[LDA on r2SCAN+rVV10 geometries] isolated slab with 6 metal-atom layers built from bulk ferroelectric Pca21 ZrO2 in the (011) orientation, polar axis ∥ c, adsorbate-free (remark: not checked against measurements; it may have no barrier to the lower form; only metastable): vacuum level on the side the polarization points toward minus that on the opposite side = -0.96 eV